Simulation summary

Compound	Symmetry	Case	Functional	Remark	Result
IrO$_{2}$	P4$_{2}$/mnm	rutile structure, shear on the (010) plane in the [001] direction, remaining stresses relaxed to zero	RPBE	-	Cauchy shear stress τ under 21% shear deformation 22.1 GPa; Cauchy shear stress τ under 24.5% shear deformation 25.1 GPa; Cauchy shear stress τ under 28% shear deformation 27.6 GPa; Cauchy shear stress τ under 31.5% shear deformation 29.8 GPa; Cauchy shear stress τ under 35% shear deformation 31.0 GPa; Cauchy shear stress τ under 38.5% shear deformation 31.6 GPa
Al$_{3}$V	I4/mmm	tI8 D0₂₂, shear loading on (001) toward [010], all other stresses relaxed	DFT-PBEsol	-	Cauchy shear stress τ under 1.4% shear deformation 1.50 GPa; Cauchy shear stress τ under 3.5% shear deformation 3.72 GPa; Cauchy shear stress τ under 7% shear deformation 7.25 GPa; Cauchy shear stress τ under 10.5% shear deformation 10.4 GPa; Cauchy shear stress τ under 14% shear deformation 13.2 GPa; Cauchy shear stress τ under 17.5% shear deformation 15.4 GPa
GaP	F-43m	sheared along [-1-12] on (111), cell otherwise free to relax	DFT-PBEsol	-	Cauchy shear stress τ under 21% shear deformation 10.4 GPa; Cauchy shear stress τ under 24.5% shear deformation 11.5 GPa; Cauchy shear stress τ under 28% shear deformation 12.0 GPa; Cauchy shear stress τ under 29.8% shear deformation 11.9 GPa; Cauchy shear stress τ under 31.5% shear deformation 11.4 GPa
InP	F-43m	ordered Be-for-In substitution (1 per 8 In sites), neutral In$_{7}$BeP$_{8}$ supercell, space group F-43m, (111)[11-2] shear, all other stress components relaxed	DFT-r2SCAN	-	Cauchy shear stress τ under 1.4% shear deformation 0.32 GPa; Cauchy shear stress τ under 3.5% shear deformation 0.78 GPa; Cauchy shear stress τ under 7% shear deformation 1.50 GPa; Cauchy shear stress τ under 10.5% shear deformation 2.16 GPa; Cauchy shear stress τ under 14% shear deformation 2.76 GPa; Cauchy shear stress τ under 17.5% shear deformation 3.26 GPa
TiO$_{2}$	P4$_{2}$/mnm	rutile structure, shear on the (110) plane in the [001] direction, remaining stresses relaxed to zero	DFT-r2SCAN	-	Cauchy shear stress τ under 1.4% shear deformation 1.79 GPa
NbN	Fm-3m	(110)[1-10] shear with a fixed superimposed hydrostatic pressure of 8 GPa, other stresses relaxed to their hydrostatic values, stress and strain in excess of the hydrostatic preload	RPBE	in r2SCAN the structure is unstable, or nearly so, even before it's strained	Cauchy shear stress τ under 21% shear deformation 26.3 GPa; Cauchy shear stress τ under 24.5% shear deformation 20.8 GPa
CuI	F-43m	sheared along [11-2] on (111), cell otherwise free to relax	DFT-r2SCAN	-	Cauchy shear stress τ under 42% shear deformation 2.27 GPa; Cauchy shear stress τ under 45.5% shear deformation 2.33 GPa; Cauchy shear stress τ under 46.4% shear deformation 2.35 GPa; Cauchy shear stress τ under 47.2% shear deformation 2.34 GPa; Cauchy shear stress τ under 48.1% shear deformation 2.31 GPa